Computed values

Crystal & Symmetry & Theory & Calculated density [g/cm3] & Energy above the convex hull of competing phases [meV per atom] & Atomization energy per atom [eV atom⁻¹] \\
\hline
Fe3Se8 & R-3 & r²SCAN+rVV10 & 6.69 & 49 & 3.54 \\